Pb$_{8}$S$_{2}$Se$_{5}$Te (space group #139) by HSE06 → mixing energy relative to Pb$_{4}$STe$_{3}$ and Pb$_{4}$SSe$_{3}$ in the P4/mmm structure 8.004 meV/atom
Pb$_{4}$SSe$_{2}$Te (space group #123) by GFN1-xTB (tight binding) → mixing energy relative to Pb$_{4}$STe$_{3}$ and Pb$_{4}$SSe$_{3}$ in the P4/mmm structure 7.095 meV/atom